Simulation summary

Cu(111) (clean surface), reaction IMe → C5H7N2* + H* (by C-H scission; IMe = 1,3-dimethylimidazol-2-ylidene), 0.88 nm² supercell; optB88-vdW//r2SCAN+rVV10 (remark: not checked against measurements); reaction energy (from the separated reactants to the adsorbed products) -1.08 eV
Ru(0001) (clean surface), reaction Ru(EtCp)2 → C14H17Ru* + H* (by C-H scission; Ru(EtCp)2 = bis(ethylcyclopentadienyl)ruthenium) at a full inhibitor layer of diethyl sulfide (bound by Et2S → C2H5S* + C2H5*; 2.5 per nm²), less one molecule per cell,, 1.57 nm² supercell; r2SCAN+rVV10 (remark: not checked against measurements; the inhibitors move aside, over an unknown barrier); reaction energy (from the separated reactants to the adsorbed products) -0.90 eV
elementary step Al(N(CH$_{3}$)$_{2}$)3* + TiCl$_{4}$* → Al(N(CH$_{3}$)$_{2}$)3Cl* + TiCl$_{3}$* on γ-TiAl(110) with Al termination; rev-vdW-DF2 (remark: this method puts whole depositions too far uphill); reaction energy (each species adsorbed separately) 0.35 eV
the reaction SiF2I2* → SiFI2* + F* on Si-terminated IrSi(011) (axes b < a < c); rev-vdW-DF2 (remark: not checked against measurements); reaction energy (each species adsorbed separately) -1.70 eV
amorphous Si$_{36}$F$_{8}$O$_{68}$ representing fluorosilicate glass (SiOF) with 7 at.% F, reaction Si-F + HCl → Si-Cl + HF of one molecule with one Si-F bond, cleavage of one 1.58 Å bond chosen for a low-lying product, between an attacked Si bonded to 1 F and 3 O and a leaving F bonded to 1 Si; r2SCAN+rVV10 (remark: this method missed its lab check on reaction energies; the glass is a bond-switching model); reaction energy (from the free gas and the empty glass, with the by-product removed to the gas, negative if favourable) 0.46 eV
H-covered Si0.25Ge0.75(001)-2×1, strained to the lattice of Si (−3.0%), reaction H* + H* → H2(g) (recombinative desorption) at the two atoms of one dimer (Si-H and Si-H), 2.36 nm² cell; HSE06-D3(BJ)//r2SCAN+rVV10 with a ωB97M-V cluster correction (remark: not checked against measurements; one random arrangement of the alloy); reaction energy (to the separated products) 2.26 eV; reaction energy (to the adsorbed products, before desorption) 2.18 eV; desorption energy of the gaseous product 0.08 eV
AlF$_{2}$* dissociation to AlF* + F* at the (111) surface of rhodium; RPBE//rev-vdW-DF2 (remark: this method puts whole depositions too far uphill); reaction energy (each species adsorbed separately) 1.16 eV
reaction Ti(N(CH3)2)2Cl2* + H* → Ti(N(CH3)2)Cl2* + HN(CH3)2* on N/Ti-terminated TiN(100); rev-vdW-DF2 (remark: this method puts whole depositions too far uphill); reaction energy (each species adsorbed separately) 0.46 eV
reaction Ir(acac)(CO)2* + H* → Ir(CO)2* + Hacac* on Ir(111), Hacac: acetylacetone (enol), acac: acetylacetonate; optB88-vdW//rev-vdW-DF2 (remark: this method puts whole depositions too far uphill); reaction energy (each species adsorbed separately) 0.54 eV
Ni(cyclo[C(CHCH$_{3}$)CHCHCHCH])* → Ni* + cyclo[C(CHCH$_{3}$)CHCHCHCH]* on Si-terminated NiSi$_{2}$(111); RPBE//rev-vdW-DF2 (remark: this method puts whole depositions too far uphill; a bond is so stretched that an adsorbate may be little more than its pieces); reaction energy (each species adsorbed separately) 0.02 eV
non-crystalline Si$_{3}$N$_{4}$ with 4.3 surface NH$_{2}$ and 4.3 surface NH per square nanometer, reaction N-H* + HfCl4 → N-HfCl3* + HCl at a full inhibitor layer of 1,2-ethanedithiol (bound by ethanedithiol + NH2* → C2H5S2* + NH3; 3.4 per nm²), 1.16 nm² supercell; r2SCAN+rVV10 (remark: not checked against measurements; its edge-sharing tetrahedra may be unusually reactive; one patch of a glass that a learned potential made; the reference layer relaxed to a lower form; the slab has a lower form); reaction energy (from the separated reactants to the separated products) 0.33 eV
otherwise bare Si(001)-(2×1), reaction H* + H* → H2(g) (recombinative desorption) at facing atoms of two dimer rows (Si-H and Ge-H), 2.36 nm² surface cell; rev-vdW-DF2//r2SCAN+rVV10 (remark: not checked against measurements; a bare dimer is flat rather than buckled in some state; a state with two lone dangling bonds may have a lower, spin-polarized form); reaction energy (to the separated products) 0.94 eV
the reaction SiCl2CH3* → CH3* + SiCl2* on Si-terminated tetragonal WSi2(112); optB88-vdW//rev-vdW-DF2 (remark: not checked against measurements); reaction energy (each species adsorbed separately) -0.14 eV
reaction Al(N(CH3)2)(Me-amd)* → Al(Me-amd)* + N(CH3)2* on Al-terminated RuAl(100), Me-amd: N,N'-dimethylacetamidinate; RPBE//rev-vdW-DF2 (remark: this method puts whole depositions too far uphill); reaction energy (each species adsorbed separately) 0.32 eV
AlN(0001), with NH2 on three in four of the top Al atoms and NH3 on the rest, reaction N-H* + Ru(EtCp)(dmpd) → N-Ru(EtCp)* + Hdmpd (Ru(EtCp)(dmpd) = (2,4-dimethylpentadienyl)(ethylcyclopentadienyl)ruthenium), 1.00 nm² cell; HSE06-D3(BJ)//r2SCAN+rVV10 (remark: not checked against measurements; the gaseous product is hardly bound there; the polar slab has an unscreened field); reaction energy (from the separated reactants to the adsorbed products) 1.75 eV
alpha-cristobalite SiO$_{2}$ (101) surface, single silanol coverage 4.9 /nm², reaction O-GaMe2* + O3 → O-GaMe(CH2-OOOH)* (oxidant's insertion; following O-H* + GaMe3 → O-GaMe2* + CH4; the grafted Ga is bonded to one O and one OH of the surface), 1.63 nm² surface cell; ωB97M-V//r2SCAN+rVV10 (remark: not checked against measurements); reaction energy (from the separated reactants to the product) -2.29 eV; reaction energy (from the separated reactants to the product, at the best site found) -2.44 eV
a-SiOCN containing 11 at.% H (Si$_{40}$O$_{40}$N$_{18}$C$_{10}$H$_{14}$ cell), reaction Si-C + NH3 → Si-NH2 + H-C of one molecule with one Si-C bond, at one 1.98 Å bond picked for a low transition state and for a low product, with the attacked Si bonded to 2 O, 1 N and 1 C, and the leaving C to 2 H and 2 Si at angles of 97°, 109° and 140° to the bond; r2SCAN on r2SCAN+rVV10 geometries (remark: the same calculation in r2SCAN+rVV10 missed its lab check on reaction energies; the glass is a bond-switching model); reaction energy (from the free gas and the empty glass, negative if favourable) -2.35 eV
the reaction SiH3* → SiH2* + H* on Ni-terminated δ-Ni2Si(100) (axes b < a < c); rev-vdW-DF2 (remark: not checked against measurements); reaction energy (each species adsorbed separately) 0.37 eV
elementary step CH$_{3}$C(CH)OH* → CH$_{3}$C(CH)O* + H* on the Si-terminated (011) surface of MnP-type RhSi (axes b < a < c); RPBE//rev-vdW-DF2 (remark: not checked against measurements); reaction energy (each species adsorbed separately) -0.57 eV
reaction Mo((CH3)3CN)2* → Mo(CH3C(CH2)(CH3)N)((CH3)3CN)* + H* on Mo/N-terminated β-Mo2N(001); optB88-vdW//rev-vdW-DF2 (remark: this method puts whole depositions too far uphill; the program warned about an electronic state); reaction energy (each species adsorbed separately) 0.06 eV
bare Mo(110), reaction Cl* + AlMe2* → AlMe2Cl (ligand's removal by a reducing agent's fragment; following AlMe2Cl → AlMe2* + Cl*; the grafted Al is bonded to three Mo of the surface), 1.12 nm² cell; rev-vdW-DF2//r2SCAN+rVV10 (remark: not checked against measurements); reaction energy (to the separated products) 2.47 eV; reaction energy (to the adsorbed products, before desorption) 0.45 eV; desorption energy of the gaseous product 2.02 eV
Si(111), with one Cl on each top Si atom, etch step (*Si)SiCl3 + *Si-Cl → *Si-*Si + SiCl4(g), where the two that stay were already bonded before the step (SiCl4 leaving, with a neighbour's Cl; once the site has reacted with 2 HCl), 1.15 nm² cell; RPBE//r2SCAN+rVV10 (remark: not checked against measurements; includes the strain of a crowded layer); reaction energy (to the separated products, at the best site found) -2.40 eV; reaction energy (to the adsorbed products, before desorption) -1.76 eV
MoSi$_{2}$(10$\bar{1}$1) surface reaction MoOCl$_{4}$* → MoCl$_{4}$* + O* (hexagonal crystal structure, Si-terminated slab); r2SCAN+rVV10//rev-vdW-DF2 (remark: this method puts whole depositions too far uphill; the surface itself rearranges); reaction energy (each species adsorbed separately) 0.14 eV
hydrogenated amorphous silicon nitride (a-SiN:H, 20 at.% H, Si$_{44}$N$_{62}$H$_{26}$ supercell), reaction Si-H + H2 → Si-H + H2 of one molecule with one Si-H bond, for a single site chosen for its low-energy transition state, bond length 1.48 Å, the Si under attack bound to 1 H and 3 N and the departing H to 1 Si; r2SCAN on r2SCAN+rVV10 geometries (remark: the same calculation in r2SCAN+rVV10 missed its lab check on reaction energies; the glass is a bond-switching model; an exchange, so it measures only a rearrangement of the glass); reaction energy (from the free gas and the empty glass, with the by-product removed to the gas, negative if favourable) 0.00 eV